DFT results

ωB97M-V//ωB97X-D3(BJ) gives the ligand-exchange pathway from PtHCl(CO)2 + AlH3 to PtH2(CO)2 + AlH2Cl in the gas phase (remark: not checked against measurements) a ΔH_r(T = 298 K) of -121.4 kJ/mol, a reaction free energy ΔG at 100 °C and 1 bar of -125.8 kJ/mol, a reaction free energy ΔG at 200 °C and 1 bar of -127.4 kJ/mol, a reaction free energy ΔG at 300 °C and 1 bar of -129.0 kJ/mol and a reaction free energy ΔG at 400 °C and 1 bar of -130.6 kJ/mol.
optB86b-vdW on r²SCAN geometries gives Ir diffusing interstitially in W (space group Pm-3n) (remark: the same calculation in r2SCAN missed its lab check) a maximum saddle-point energy along the path, referenced to the guest atom on a substitutional site of 7.66 eV.
RPBE on r²SCAN geometries gives one impact of a neutral 50 eV Ar atom on slab of Si0.5Ge0.5(100)-(2×1) with one Cl at each end of every surface dimer (normal incidence, impact parameter 1.58 Å to Cl (1.9 Å above the top) and 1.82 Å to Si (2.5 Å below the top), slab at 0 K, at the instant of peak force on the projectile) (remark: not checked against measurements; one trajectory, not a mean) a P.E. w.r.t. the resting slab and a non-interacting projectile of 28.53 eV.
r²SCAN gives an added O atom (bonded to 4 Ta at 2.02 to 2.12 Å; 3.4 Å into the electrode from the electrode's outer plane) at interstitial O (3.4 Å into the electrode from the electrode's outer plane) in a stack of monoclinic HfO2(001) between TaN(001) electrodes (remark: one small model of the interface; the stack has a lower, rebuilt form; includes a wider rearrangement of the stack) a ground-state QTAIM charge of O of -1.29 e.
r²SCAN+rVV10 gives WSe2 (space group P6_3/mmc) (2H phase, stretched in the [10-10] direction, transverse and shear stresses relaxed) (remark: on a k-mesh that may miss the band edges) a calculated energy gap E_g at tensile strain ε = 0% of 1.13 eV, a calculated energy gap E_g at tensile strain ε = 1% of 1.11 eV, a calculated energy gap E_g at tensile strain ε = 2.5% of 1.09 eV, a calculated energy gap E_g at tensile strain ε = 5% of 1.00 eV, a calculated energy gap E_g at tensile strain ε = 7.5% of 0.82 eV and a calculated energy gap E_g at tensile strain ε = 10% of 0.67 eV.
LAK on r²SCAN geometries predicts that an O atom (bonded to 1 In, 1 Ga and 2 Zn; 2.61 Å from the defect) at an O vacancy holding two H (charge +2; as one H on metal and a hydroxyl; the missing O was bonded to 2 In and 2 Zn; nearest metals In at 1.9 Å, Zn at 2.1 Å, Zn at 2.2 Å, In at 2.6 Å and Zn at 3.7 Å) in amorphous In-Ga-Zn-O (In:Ga:Zn = 5:1:3) (remark: such values missed their lab check; a learned potential made the glass) has a ¹⁷O quadrupolar coupling constant C_Q of 2.63 MHz.
r²SCAN on r²SCAN+rVV10 geometries gives one H2O molecule in amorphous TiSi2O6 (remark: not checked against measurements; a learned potential made the glass) a median over 5 cells of the minimum solution energy (relative to the free gas, negative if bound) of -0.90 eV.
r²SCAN+rVV10 on rev-vdW-DF2 geometries predicts that an ordered monolayer of the thiol C12H10S (R-SH → RS* + ½ H2, R = biphenyl-4-yl) on clean (110) facet of RuAl (grafting density 3.19 molecules/nm², 2 per simulation cell) (remark: this kind of calculation missed its lab check; r2SCAN+rVV10's magnetism here may be an artefact; such changes were mostly too negative; a ring has leant over, and binds through its carbons) has a work function change upon coating of -1.17 eV.
TASK on r²SCAN geometries predicts that Ge:Be (Fd-3m, 3.12 at.% substitutional, N_Be = 1.4×10²¹ cm⁻³) (regularly spaced neutral dopants, constrained to the pristine r2SCAN cell, no SO coupling, CBM assigned to the L point) (remark: not checked against measurements) has a VBM position above E_F in the charged, jellium-compensated undoped cell with the same hole count of 0.791 eV.
PBEsol on HSE06 geometries predicts that a Ca substitutional on Ga next to a Sn substitutional on Ga in beta-Ga2O3 (charge +1, spin 1/2, on the Ga site with 6 O at a mean 2.00 Å and the Ga site with 6 O at a mean 2.00 Å, about C1 symmetry, nucleus: O with 3 Ga at 1.86 to 1.95 Å, 2.76 Å from the atom with the most spin) has a ¹⁷O A_iso of -5.86 MHz, a ¹⁷O dipolar hyperfine coupling T (A∥ = a_iso + 2T) of -11.5 MHz, a ¹⁷O C_Q of 5.81 MHz and a spin density integrated over the atom's Voronoi cell of 0.072 electrons.
LAK on r²SCAN geometries predicts that an H atom (neighbours Ga at 1.68 Å (which has 4 O), In at 2.17 Å (4 O); nearest O at 2.59 and 2.62 Å) at an O vacancy holding two H (charge +2; as one H on metal and a hydroxyl; the missing O was bonded to 2 In and 1 Ga; nearest metals Ga at 1.8 Å, In at 2.3 Å, In at 2.4 Å, Zn at 3.4 Å and Zn at 3.7 Å) in amorphous In-Ga-Zn-O (In:Ga:Zn = 5:1:6) (remark: such values missed their lab check, which had only other elements; a learned potential made the glass) has a ²H C_Q of 0.063 MHz and a η (EFG) of 0.21.
PBEsol ΔSCF on r²SCAN+rVV10 geometries predicts that an N atom (in C6H19N3OTa; bonded to 2 C and Ta; one of 3 alike) of the adsorbed product of the step O-Ta(NMe2)4* + H2O → O-Ta(NMe2)3(OH)* + HNMe2 (earlier: Ta(NMe2)5 binds at O-H and loses NMe2 as HNMe2) on amorphous Ta2O5 with 4.7 OH per nm² (coverage 0.79 per nm²) (remark: its lab check passed, but had no case like this; one small patch, and a learned potential made the glass; the surface is metastable, as it has a lower form; the product may have lower forms) has a N 1s BE (vs. E_vac of the adsorbate-free surface, one-point calibration to experiment) of 403.01 eV.